Calculated properties

| formula | space group | case | functional | remark | result |
|---|---|---|---|---|---|
| amorphous-phase SrTiO₃ | - | reaction Sr-O + H2 → Sr-H + H-O of one molecule with one Sr-O bond, at one 2.59 Å bond picked as typical, with the attacked Sr bonded to 7 O, and the leaving O to 1 Ti and 3 Sr at angles of 89°, 97° and 110° to the bond | PBE0-D3(BJ) on r²SCAN+rVV10 geometries | barely checked against measurements; a learned potential made the glass; other bonds change too; probably about 0.2 eV too low, to judge by coupled cluster on molecules; the search is unsure in glasses with a metal; reducing the cations instead may be far more favourable; the attacked bond doesn't fully break | transition state energy ETS (referenced to the free gas and pristine glass) 1.26 eV; ETS − E(lowest state of the molecule beside the bond) 0.87 eV |
| Si₀.₅Ge₀.₅(100) with coadsorbed OH (on every dimer Si) and H (on every dimer Ge) in an alternating-side pattern along the row | - | etch step (*GeH)(*Si)2Si(OH) + HCl(g) → (*GeH)(*Si)2SiCl + H2O(g) (HCl replacing OH), at the Si that starts bonded to O at 1.66, Si at 2.35, Si at 2.36 and Ge at 2.47 Å, whose 1.66 Å bond breaks, 1.22 nm² cell | transition-state theory on r²SCAN+rVV10 | this method missed its lab check on barriers; one random arrangement of the alloy | log base 10 of the number of barrier crossings per second per open site from the gas at 25 °C and 1 Torr -5.2; log base 10 of the number of barrier crossings per second per open site from the gas at 250 °C and 1 Torr -2.0; log base 10 of the number of barrier crossings per second per open site from the gas at 600 °C and 1 Torr -0.2; log10 of the rate constant in s⁻¹ for reaction from the adsorbed state at 25 °C -2.7; log10 of the rate constant in s⁻¹ for reaction from the adsorbed state at 250 °C 3.7; log10 of the rate constant in s⁻¹ for reaction from the adsorbed state at 600 °C 7.0 |
| zirconium orthosilicate | #141 | P–vacancy complex (P_{Si}–V_{Zr}), charge -1, C1 symmetry, local vibrational mode: the 3rd highest of 3 found about its light atoms, in a phonon gap | DFT-r2SCAN | - | normalised kinetic energy distribution (KED) weight in the mode for a neighbouring O atom 1.48 Å away from the defect's O 0.38; fraction of the mode's kinetic energy on a nearby Si atom 0.27; kinetic energy distribution (KED) fraction for the O atom in the defect 0.19; kinetic energy fraction of the mode localized on a Si neighbor at 1.71 Å from the defect O 0.02 |
| ethylenediamine-promoted aqueous Si-C bond breaking by H2O in the Si(OH)F₂-CH₃ cluster model of low-k carbon-doped oxide | - | 3 further explicit waters, etchant at 1 mol/L, associative path | r²SCAN-D4/SMD//B3LYP-D4 | this method missed its lab check | Gibbs free energy of association of the separated reactants into the reactant complex at 25 °C -8.2 kJ/mol; ΔG_TS1 vs. isolated reactants (Si–O bond making plus 2 H transfers, T = 25 °C) 29.6 kJ/mol; Gibbs free energy of the intermediate (adduct) relative to the separated reactants at 25 °C -6.2 kJ/mol; ΔG of TS2 vs. separated reactants (Si–C cleavage + H transfer, 25 °C) 122.3 kJ/mol; G_rel of the product complex (25 °C, reference: infinitely separated reactants) -99.7 kJ/mol |
| AlH3(N(CH3)3) adsorbed on Al/Rh-terminated RhAl(110) precovered with 15.8 Al per nm² | - | 1.01 nm² cell | rev-vdW-DF2 | the surface itself rearranges; an adsorbed state may be short-lived | q_ads (Bader) -0.52 e; adsorption-induced work function change -1.29 eV; highest harmonic wavenumber of the adsorbate 3048 cm⁻¹ |
| a bilayer of MoSiGeN4 (N-Ge-N-Mo-N-Si-N from the bottom) on MoSiGeN4 (N-Si-N-Mo-N-Ge-N from the bottom) sliding from AbBcBbA BcCaCcB to AbBcBbA CaAbAaC stacking | - | sites lettered from the bottom, anions in capitals | DFT (LDA) | the same calculation in r2SCAN+rVV10 missed its lab check | Frenkel–Kontorova soliton width for a shear wall 7.09 nm |
| (101̄0) surface of AlN with one OH group bonded to each outermost aluminum and one hydrogen atom to each outermost nitrogen | - | band of the N-H stretch of weakly hydrogen-bonded NH bonded to three Al (one mode per cell) at the reacting site before the step O-H* + HfCl4 → O-HfCl3* + HCl, 0.9 nm² cell | r²SCAN+rVV10 | - | mean bond length ⟨r⟩ of the stretching bonds 1.028 angstrom; Cartesian IFC between the bonded atoms in the bond direction 36.9 eV/Å²; length of the H···O hydrogen bond 2.23 angstrom |
| intermediate formed when Pt(CH₂CHCH₂)₂ undergoes gas-phase ligand exchange with GeH₄ to yield PtH(CH₂CHCH₂) and GeH₃CH₂CHCH₂ | - | singlet, whose only reacting bonds are the old Pt-C and the new Pt-H | r²SCAN-D4//ωB97X-D3(BJ) | not checked against measurements | ΔH(298 K) relative to separated reactants -22.2 kJ/mol |